DFT results

Br bound to a monovacancy in tungsten (W) in Im-3m, No. 229 (bromine with 14 W in its first coordination shell) was studied in PBEsol on rescaled r2SCAN geometries (remark: not checked against measurements; the small cell strains the interstitial, raising its energy), where its vacancy trapping energy of interstitial bromine neglecting zero-point energy (positive when trapping is favorable) equals 10.06 eV and its Br–vacancy binding energy (relative to interstitial Br, positive for attraction, with r2SCAN ZPE correction) equals 10.11 eV.